Calculated properties

When TiMnTe8 (P422) is calculated with DFT (r2SCAN), the lattice parameter a is 6.474 Å, the c lattice constant is 7.419 Å, the mass density is 6.000 g/cm3 and the mean nearest-neighbour distance is 2.900 Å.